compound & symmetry & system & functional & result \\
\hline
Hf$_{4}$Pt$_{2}$AlGa & Pmmm & m/n superlattice, m = 1, n = 1 & PBEsol & E$_{form}$ -0.68 eV per atom \\
GeSb2Te4 & - & sheet, two layers, parallel, Te over Sb & rev-vdW-DF2 & cell length a 4.242 Å; average distance from each atom to its closest neighbor 2.982 Å; out-of-plane distance between the outermost atoms 25.34 Å; distance between the centres of the two layers 14.23 Å \\